AgRuF8 (P-1, #2) | PBE | net moment: 0.00 μB per atom
SrNpS2 (R-3m, #166) | r2SCAN | energy of formation: -2.17 eV per atom
SrNiWO6 (P312, #149) | r²SCAN+U | energy of formation: -2.04 eV per atom
CaMgSc2O5 (Cmcm, #63) | PBE | net moment: 0.00 μB per atom
Ba2GdBiO6 (C2/m, #12) | PBE | volume: 16.6 Å³ per atom
GeCl2 (P4_2/mnm, #136) | rev-vdW-DF2 | net moment: 0.00 μB per atom
AgFe2VO6 (C2) | PBE | energy of formation: -1.48 eV per atom
LiCuRuF6 (C2, #5) | HSE06 | calculated least direct gap: 2.17 eV